DFT results

When rock-salt TaC in Fm-3m is calculated with optB88-vdW, the N(E) within ~0.4 eV of E_F is 0.310 states/eV per atom.

We ran DFT (LDA) on the (11-20) Pb2SnS2Se surface in P3m1, No. 156 (4.3-Å-thick slab) (remark: doubtful: it includes the strain energy of another functional's geometry) and found that its surface energy is 0.31 J/m2.

When Ta5Sb2As2 in C2/m, No. 12 is calculated with revPBE, the N(E) within ~0.4 eV of E_F is 0.363 states/eV per atom.

When the Te_I defect in KNaI2 in R-3m, No. 166 (1-in-14 replacement) is calculated with HSE06@PBE, the calculated largest energy gap near the Fermi level is 2.705 eV, the calculated HOMO-LUMO gap is 1.144 eV, the total spin moment per cell is 1 μB and the maximum local spin moment is 0.323 μB.

When the (110) surface of Cs2NiO2 in I4/mmm (12.3 Å film) is calculated with PET-OMat-S (machine-learned potential), the surface energy is 0.13 J/m2.

We ran DFT (PBE) on a neutral Au-on-Pb antisite in MgYAuPb in I-4m2 (under -1% of biaxial strain in the (001) plane, 32-atom cell) and found that its average nearest-neighbor outward relaxation at the defect site is -0.148 Å and its maximum atomic displacement in the host lattice is 0.162 Å.

We ran BLYP on the Vac_Ti[0] defect (next to 10 Al and 2 Ti) in Ti2NbAl5 in Pmm2, No. 25 (32 atoms per supercell) and found that its N(E) within ~0.4 eV of E_F is 0.565 states/eV per atom.

We ran DFT (PBE) on TiNbGe2Si2 in C2, No. 5 and found that its ΔE_f is -0.45 eV per atom.

When the (11-20) GaAl3N4 surface in P3m1, No. 156 (7.8-Å-thick slab) is calculated with DFT (PBEsol), the mean nearest-neighbor separation is 1.851 Å, the film thickness t from the outermost nuclear positions is 6.423 Å and the smallest interatomic separation is 1.786 Å.

When yttrium orthotantalate (YTaO4) in P21, No. 4 is calculated with DFT (PBE), the mean nearest-neighbour (NN) distance of tantalum for a coordination number of 7 is 2.080 Å.

We ran PET-OMat-S (machine-learned potential) on the Ir_i[0] defect in IrSi2 in Fm-3m, No. 225 (48-atom simulation cell, Si-rich chemical potentials) and found that its ΔE_f is 1.71 eV.

When the Vac_Mo[0] defect in WMoN2 in P63/mmc, No. 194 (vs. pure elements, 32 atoms/cell) is calculated with DFT (PBEsol), the ΔE_f is 0.71 eV.